Computed values

| compound | space group | theory | remark | result |
|---|---|---|---|---|
| GaBiTe₃ | P2₁/m | r²SCAN+rVV10 | elastically unstable | elastic modulus c11 38.1 GPa; elastic modulus c12 7.7 GPa; elastic modulus c13 7.2 GPa; elastic modulus c22 56.5 GPa; elastic modulus c23 10.1 GPa; elastic modulus c33 40.4 GPa |
| wöhlerite (NbZrCa₄Na₂Si₄O₁₇F) | - | r2SCAN | - | elastic modulus c46 0.2 GPa |
| Mo₂GaCuO₈ | C2/c | r2SCAN | - | elastic modulus c11 250 GPa; elastic modulus c12 115 GPa; elastic modulus c13 128 GPa; elastic modulus c22 225 GPa; elastic modulus c23 125 GPa; elastic modulus c33 303 GPa |
| Mn₄ZrHf | P6₃mc | r2SCAN | - | elastic modulus c11 205 GPa; elastic modulus c12 31.8 GPa; elastic modulus c13 28.6 GPa; elastic modulus c33 209 GPa; elastic modulus c44 81.7 GPa |
| FeCoPt | I4mm | r2SCAN | - | elastic modulus c11 259 GPa; elastic modulus c12 181 GPa; elastic modulus c13 190 GPa; elastic modulus c33 264 GPa; elastic modulus c44 135 GPa; elastic modulus c66 122 GPa |
| Sc3PdGa2AlGe2 | Amm2 | r2SCAN | - | elastic modulus c44 45.8 GPa; elastic modulus c55 84.2 GPa; elastic modulus c66 77.7 GPa |
| Rh2ZnAl | Pmma | r2SCAN | - | elastic modulus c11 354 GPa; elastic modulus c12 145 GPa; elastic modulus c13 114 GPa; elastic modulus c22 327 GPa; elastic modulus c23 147 GPa; elastic modulus c33 352 GPa |
| C₆H₉F₆NdO₉ | P-1 | r²SCAN+rVV10 | - | elastic modulus c45 2.1 GPa; elastic modulus c46 -5.0 GPa; elastic modulus c56 -0.2 GPa |
| MnV(PO4)2 | P21/m | r²SCAN+U | - | elastic modulus c44 39.8 GPa; elastic modulus c55 43.2 GPa; elastic modulus c66 33.1 GPa; elastic modulus c15 7.6 GPa; elastic modulus c25 -6.2 GPa; elastic modulus c35 27.2 GPa |
| SnCdAg₂SeS₃ | Cm | r²SCAN+rVV10 | - | elastic modulus c11 84.7 GPa; elastic modulus c12 37.9 GPa; elastic modulus c13 54.0 GPa; elastic modulus c22 78.4 GPa; elastic modulus c23 50.2 GPa; elastic modulus c33 71.2 GPa |
| VCu₃Te₂S₂ | Cmm2 | r2SCAN | - | elastic modulus c44 20.4 GPa; elastic modulus c55 19.5 GPa; elastic modulus c66 27.7 GPa |
| AlGaCu₂La | I-4m2 | r2SCAN | - | elastic modulus c11 151 GPa; elastic modulus c12 42.2 GPa; elastic modulus c13 77.1 GPa; elastic modulus c33 124 GPa; elastic modulus c44 60.2 GPa; elastic modulus c66 24.5 GPa |
| magnesium aluminate | R3m | r2SCAN | - | elastic modulus c11 379 GPa; elastic modulus c12 126 GPa; elastic modulus c13 96.8 GPa; elastic modulus c33 399 GPa; elastic modulus c44 94.8 GPa; elastic modulus c14 41.3 GPa |
| GdN₃O₉ | P2₁/c | r²SCAN+rVV10 | - | elastic modulus c46 -1.0 GPa |
| AlRuNiCr | F-43m | r2SCAN | - | elastic modulus c11 282 GPa; elastic modulus c12 168 GPa; elastic modulus c44 144 GPa |
| Pt₃TaMg₂ | P4/mmm | r2SCAN | - | elastic modulus c11 295 GPa; elastic modulus c12 75.2 GPa; elastic modulus c13 129 GPa; elastic modulus c33 201 GPa; elastic modulus c44 103 GPa; elastic modulus c66 62.3 GPa |